DFT results

- Cl atom on the mixed Co/Si-terminated CoSi(100) surface bearing 6.8 CH3/nm², 1.17 nm² cell: optB88-vdW//rev-vdW-DF2 (remark: the same calculation in rev-vdW-DF2 missed its lab check on clean surfaces) adsorption energy (negative if bound) -3.09 eV, change in adsorption energy from the clean surface (positive if weaker) 0.32 eV